{"formula": "bare Ru(0001)", "case": "surface Ru atom (bonded to 9 Ru, and to S of the adsorbate; 0.1 Å above the adsorbate-free surface's top heavy atom) beside intact adsorbed SO2, coverage 0.99 per nm²", "xc": "r2SCAN+rVV10", "shortest bond length Ru-Ru [Å]": 2.63, "longest bond length Ru-Ru [Å]": 2.73, "bond length Ru-S (to the adsorbate) [Å]": 2.35}